{"compound": "tin silicide SnSi₂", "space_group": "#119", "method": "r2SCAN meta-GGA", "shear modulus (Hill average) [GPa]": 48.70, "Young's modulus (Hill average) [GPa]": 119.4, "elastic constant C11 [GPa]": 144.3, "elastic constant C12 [GPa]": 24.46, "elastic constant C13 [GPa]": 48.62}
{"compound": "ruthenium cobalt nickel silicide RuCo₂Ni₂Si₁₀", "space_group": "#166", "system": "biaxial ε_∥ = +2%, (0001) plane", "method": "DFT (PBEsol)", "strain normal to the (0001) plane [%]": -1.610}
{"compound": "hafnium molybdenum silicide HfMoSi", "space_group": "#62", "method": "DFT (PBE)", "remark": "doubtful: it includes the strain energy of another functional's geometry", "formation energy [eV/atom]": -0.69}
{"compound": "LaFeNi₄ intermetallic", "space_group": "#187", "system": "biaxial ε_∥ = +2.4%, (112̄0) plane", "method": "DFT (PBEsol)", "magnetic moment [μB/atom]": 0.62}